{"compound": "Ca2Pt2Sn(110) slab", "space_group": "C2/c", "method": "r2SCAN+rVV10", "surface energy γ [J/m^2]": 1.18}